r²SCAN+rVV10 predicts that a surface Co atom (bonded to 9 Co, and to Cl of the adsorbate; 0.1 Å above the adsorbate-free surface's top heavy atom; one of 2 alike) beside intact adsorbed MoO2Cl2 on adsorbate-free Co(0001) (adsorption density 1.19 nm⁻²) (remark: partly dissociated, with a bond stretched by over 18%; at best metastable, as a reacted form is lower) has a d_min(Co–Co) of 2.40 Å, a max. Co-Co bond distance of 2.53 Å and a Co(surface)-Cl(adsorbate) bond distance of 2.39 Å.